Simulation summary

Compound & Space group & Case & Theory & ⟨d$_{NN}$⟩ [angstrom] & z$_{max}$ − z$_{min}$ of the slab's atomic positions [angstrom] & Shortest interatomic distance [angstrom] \\
\hline
Fe4Co3Pd & I41/amd & (110) surface, 4.1 Å film & PBEsol & 2.358 & 2.127 & 2.329 \\
In$_2$AlSb$_3$(1 0 0) surface & Pmmn & film thickness 10.0 Å & PBEsol & 2.895 & 8.522 & 2.746 \\